{"formula": "Zn2TeSe", "sg": "P-4m2, No. 115", "case": "gap: G0W0, wavelength: 480, thickness: 500", "xc": "G₀W₀@r2SCAN", "calculated Eg (G0W0, target gap for shifting the spectrum) [eV]": 2.28, "measured": "ZnSe0.5Te0.5 (alloy, F-43m): band gap = 2.12 eV"}